Calculated properties

low-cristobalite SiO2 (101) facet terminated by single silanols at 4.9/nm², Cl atom (in AlCl; bonded to Al) of the adsorbed product of the step O-H* + O-AlCl2* → (O)2AlCl* + HCl (earlier: AlCl3 monomer binds at O-H and loses Cl as HCl), adsorbed at an areal density of 0.61/nm² by r²SCAN ΔSCF on r²SCAN+rVV10 geometries (remark: not checked against measurements; the product may have lower forms) => core-level Cl 2p3/2 binding-energy shift (relative to Cl bonded to Al in gaseous AlCl3) -1.49 eV, initial-state part of the Cl 2p3/2 shift (relative to Cl bonded to Al in gaseous AlCl3) -1.00 eV, final-state (screening) part of the Cl 2p3/2 shift (relative to Cl bonded to Al in gaseous AlCl3) -0.49 eV
θ-TaN(0001), with a full layer of NH in the places of the next N, Cl atom (in Cl3H2NTa; bonded to Ta; accepting 2 H bonds from N; one of 3 alike) of the adsorbed product of the step N-TaCl4* + NH2 → N-TaCl3(NH2)* + Cl (earlier: TaCl5 binds at N-H and loses Cl as HCl), adsorbed at an areal density of 1.12/nm² by PBEsol ΔSCF on r²SCAN+rVV10 geometries (remark: not checked against measurements; an idealized termination; the slab is probably too thin, so it may be 0.4 eV off; the product may have lower forms) => core-level Cl 2p3/2 binding-energy shift (relative to Cl bonded to Ta in gaseous TaCl5, a mean over 5 such atoms, after adding the adsorbate-free surface's work function) -4.24 eV
adsorbate-free Cu (111) facet, Cl atom (in Cl3Mo; bonded to Mo, and to 2 Cu of the surface) of the adsorbed product of the step MoCl4* → MoCl3* + Cl* (earlier: MoCl5 dissociates at its bond to Cl), adsorbed at an areal density of 1.14/nm² by PBEsol ΔSCF on r²SCAN+rVV10 geometries (remark: not checked against measurements; the product may have lower forms) => core-level Cl 2p3/2 binding-energy shift (relative to Cl bonded to H in gaseous HCl, after adding the adsorbate-free surface's work function) -3.86 eV
hydroxylated (0001) surface of wurtzite ZnO with 5.6 bridging OH groups per nm², Cl atom (bonded to Al, and to Zn of the surface; Cl-Al 2.46 Å, Cl-surface Zn 2.63 Å) of intact adsorbed AlCl3, adsorbed at an areal density of 0.92/nm² by PBEsol ΔSCF on r²SCAN+rVV10 geometries (remark: not checked against measurements; the slab has an unscreened polarization field; partly dissociated, with a bond stretched by over 18%; at best metastable, as a reacted form is lower; a bond of the surface opens) => core-level Cl 2p3/2 binding-energy shift (relative to Cl bonded to Al in gaseous AlCl3) -5.01 eV